DFT results

Crystal, Symmetry, Case, Functional, Remark, Result, expt.
Cr₂Ga₃Si, "Cmmm, No. 65", -, DFT (r2SCAN), -, volume 16.2 A^3/atom, -
YAu₂InSe₅, "P1̄, No. 2", -, r2SCAN+rVV10, -, calculated energy band gap 0.00 eV, -
AgHg₂AlSe₄, "I4̄2m, No. 121", (001) surface, r2SCAN+rVV10, -, valence band maximum below the vacuum level 5.61 eV, -
Cu₂NbO₄F, "C2, No. 5", -, DFT (r2SCAN), -, maximum local magnetic moment 0.63 μB; magnetic polarization J 0.00 T; energy change from FM to the most stable non-FM ordering -34 meV per magnetic atom, -
Li₂AgSiO₄, "C2/c, No. 15", -, DFT (r2SCAN), -, bulk modulus B_0 92 GPa, -
SrCuMn₂O₅, "P2₁2₁2₁, No. 19", -, r2SCAN+U, -, calculated energy band gap 1.41 eV, -
CsNiO₂, "C2/m, No. 12", -, DFT (r2SCAN), -, calculated minimum direct energy gap 0.75 eV, -
Li₄W₂Mn₃H₁₈, "Imm2, No. 44", "(112) surface, spin polarization neglected", DFT (r2SCAN), perhaps lowered by a distortion, specific surface energy 0.66 J m⁻², -
LuCu₇O₁₂, "Im3̄, No. 204", -, r2SCAN+U, -, G 99 GPa; Young's modulus E 256 GPa, -
V₃Mn₄Ga, "Im3̄m, No. 229", "double counting: fixed, kelvin: 600", PBEsol+DMFT at 600 K with a fixed double counting, -, magnetic-ion share of the DMFT DOS at the gap edge where that share is smaller (0 if gapless or if a wide band sets the gap) 0.00 %, -
Mo₂CoAs₃, "R3̄m, No. 166", -, r2SCAN+rVV10, -, ΔH_f -0.14 eV per atom, -
LaHf₃As₄, "Pmmn, No. 59", -, r2SCAN+rVV10, -, magnetic moment 0.00 μB/atom, -
YWN₃, "Cmme, No. 67", -, DFT (r2SCAN), -, density ρ 5.09 g/cm³; E_hull (compound itself excluded from the hull) 259 meV atom⁻¹; cohesive energy of the solid 6.25 eV per atom, -
monoclinic indium(II) selenide, -, -, hybrid DFT (HSE06), -, calculated minimum direct energy gap 1.87 eV; calculated E_g^SOC 1.57 eV, "InSe (rhombohedral, R3m): smallest direct gap 1.35 eV, band gap 1.32 eV (indirect)"
Pd₃AgGe, "P4/nmm, No. 129", -, "the learned potential PET-MAD, at its own relaxed structure and not DFT's", -, V_0 (MLIP-relaxed structure) 16.21 A^3/atom; formation energy from a machine learning potential at its own optimized geometries -0.342 eV per atom; machine-learned force field energy above the hull of competing phases at MLFF-optimised geometries 22 meV atom⁻¹, -
Mn₂ThO₆, "P3̄1m, No. 162", -, r2SCAN+U, -, bulk modulus B_0 197 GPa, -